{"compound": "TlTbTe4", "space_group": "P4/nbm", "method": "r2SCAN meta-GGA", "mean atomic volume [A^3/atom]": 33.9}
{"compound": "Cr2AlC MAX phase", "space_group": "P63/mmc", "system": "(10-10) surface", "method": "r2SCAN meta-GGA", "remark": "on (10−10), O next to Al and Cr, H to Cr", "E_ads(dissociated H2O, adjacent fragments, r2SCAN) [eV]": -1.78}